Simulation summary

We ran DFT-r2SCAN on Np1 O6 Sc1 Sr2 [P2_1/c] and found that its calculated direct gap Eg^dir is 1.03 eV and its calculated E_gap with SO coupling is 0.96 eV.

When Cs2MnVBr6 [Fm-3m] is calculated with r²SCAN+U+rVV10, the depth of the opposite-spin VBM below the overall VBM is 1.09 eV and the energy of the other spin channel's band edge above the conduction band minimum is 0.85 eV.

We ran DFT-r2SCAN on Cu1 Nb1 Pt2 [Pmmn] and found that its bare intraband plasma frequency ħω_p is 4.06 eV, its minimum Drude plasma frequency over polarization directions is 3.78 eV, its lowest volume plasmon energy Ep is 13.44 eV, its absorptance averaged over the solar spectrum in the opaque limit is 44 %, its T_lum (film thickness 10 nm) is 15 % and its width of the hyperbolic region is 0.00 eV.

We ran DFT-r2SCAN on Cd2 Cl6 Li1 Na1 [R3] and found that its shortest Li–Cl bond length is 2.58 Å, its shortest Cd–Cl bond length is 2.59 Å and its shortest Na–Cl bond length is 2.69 Å.

When Ga2GeSe [I-42d] is calculated with GW (G0W0@r²SCAN), the calculated bandgap energy is 1.24 eV.

When C12H12F4O8Zn [P-1] is calculated with r²SCAN+rVV10, the electron effective mass in a direction tilted 8 degrees from the a axis is 1.8 m_0, the conduction-band effective mass at 12° from [111] is 7.3 m_0 and the conduction-band effective mass at 9° from [01−1] is 40 m_0.

We ran DFT-r2SCAN on hexagonal Ce3Al and found that its bare intraband plasma frequency ħω_p is 1.86 eV, its minimum Drude plasma frequency over polarization directions is 1.24 eV, its lowest volume plasmon energy Ep is 11.84 eV, its −ε′/ε″ (633 nm) is 0.22, its absorptance averaged over the solar spectrum in the opaque limit is 36 % and its T_lum (film thickness 10 nm) is 17 %.

When Al3 Ga4 Sr2 Zn1 [P-4m2] is calculated with DFT-r2SCAN, the absolute value of the nuclear quadrupole coupling constant of zinc is 8.76 MHz and the Zn NQR frequency ν_NQR (highest line) is 2.63 MHz.